{"compound": "wurtzite Al0.67Sc0.33N with As on 8.33% of the anion sites", "system": "stress-free, one quasi-random Al32Sc16N44As4 cell, single domain", "method": "LDA", "remark": "the same calculation in r2SCAN+rVV10 missed its lab check", "d33 [pm/V]": 12.9, "d31 [pm/V]": -4.9, "d15 [pm/V]": -3.3, "d33,f piezo coefficient of a clamped thin film (c-axis direction) [pm/V]": 8.02}
{"compound": "polar orthorhombic (Pca21) ZrO2 with Y on 12.5% of the cation sites, Si on 6.25% of the cation sites and compensating vacancies on 3.12% of the O sites", "system": "stress-free, one quasi-random Zr26Y4Si2O62 cell, single domain, axis 1 the long one and 3 along the polarization as counted from fluorite", "method": "r2SCAN+rVV10", "remark": "not checked against measurements", "d33 [pm/V]": -2.3, "d31 [pm/V]": 4.6, "d32 [pm/V]": -3.0, "d15 [pm/V]": 3.2, "d24 [pm/V]": 16.0, "d33,f piezo coefficient of a clamped thin film (c-axis direction) [pm/V]": -1.96}
{"compound": "polar orthorhombic (Pca21) ZrO2 with Y on 3.12% of the cation sites, Gd on 3.12% of the cation sites and compensating vacancies on 1.56% of the O sites", "system": "stress-free, one quasi-random Zr30YGdO63 cell, single domain, axis 1 the long one and 3 along the polarization as counted from fluorite", "method": "HSE06", "remark": "not checked against measurements", "d33 [pm/V]": -1.5, "d31 [pm/V]": -3.5, "d32 [pm/V]": -2.7, "d15 [pm/V]": -3.8, "d24 [pm/V]": 7.3, "d33,f piezo coefficient of a clamped thin film (c-axis direction) [pm/V]": -3.32}
{"compound": "Hf0.5Zr0.5O2 (polar orthorhombic, No. 29) doped with Al on 6.25% of cation sites and H on 3.12% of anion sites", "system": "unstressed, one Hf15Zr15Al2O62H2 special quasi-random structure, single-domain, long axis labelled 1, positive 3 along the polarization relative to the fluorite parent phase", "method": "r2SCAN+rVV10", "remark": "not checked against measurements", "d33 [pm/V]": -2.4, "d31 [pm/V]": -3.0, "d32 [pm/V]": -2.1, "d15 [pm/V]": -3.5, "d24 [pm/V]": 8.7, "d33,f piezo coefficient of a clamped thin film (c-axis direction) [pm/V]": -3.96}
{"compound": "polar orthorhombic (Pca21) Hf0.25Zr0.75O2 with Si on 3.12% of the cation sites", "system": "unstressed, one Zr24Hf7SiO64 special quasi-random structure, single-domain, long axis labelled 1, positive 3 along the polarization relative to the fluorite parent phase", "method": "r2SCAN", "remark": "not checked against measurements", "d33 [pm/V]": -2.3, "d31 [pm/V]": -5.7, "d32 [pm/V]": -2.4, "d15 [pm/V]": -7.1, "d24 [pm/V]": 11.3, "d33,f piezo coefficient of a clamped thin film (c-axis direction) [pm/V]": -4.36}
{"compound": "sodium-doped ZrO2 in the polar Pca2_1 phase, Na on 6.25% of cation sites with compensating V_O on 4.69% of O sites", "system": "unstressed, one Zr30Na2O61 special quasi-random structure, single-domain, long axis labelled 1, positive 3 along the polarization relative to the fluorite parent phase", "method": "r2SCAN", "remark": "not checked against measurements", "d33 [pm/V]": -0.2, "d31 [pm/V]": -1.3, "d32 [pm/V]": -3.7, "d15 [pm/V]": -0.1, "d24 [pm/V]": 8.7, "d33,f piezo coefficient of a clamped thin film (c-axis direction) [pm/V]": -1.81}
{"compound": "ZrO2 (polar orthorhombic, No. 29) doped with Al on 3.12% of cation sites and H on 1.56% of anion sites", "system": "unstressed, one Zr31AlO63H special quasi-random structure, single-domain, long axis labelled 1, positive 3 along the polarization relative to the fluorite parent phase", "method": "r2SCAN+rVV10", "remark": "not checked against measurements", "d33 [pm/V]": -3.1, "d31 [pm/V]": -2.8, "d32 [pm/V]": -3.1, "d15 [pm/V]": -3.3, "d24 [pm/V]": 8.6, "d33,f piezo coefficient of a clamped thin film (c-axis direction) [pm/V]": -4.97}
{"compound": "wurtzite-phase AlN in which 25% of the cations are replaced by magnesium and 25% by hafnium, with the substituents filling neighboring basal cation layers one by one", "system": "single-domain configuration, supercell of Al24Mg12Hf12N48, σ_ij = 0 for all components", "method": "r2SCAN+rVV10", "remark": "this method missed its lab check", "d33 [pm/V]": 10.6, "d31 [pm/V]": -4.5, "d15 [pm/V]": -6.1, "d33,f piezo coefficient of a clamped thin film (c-axis direction) [pm/V]": 6.20}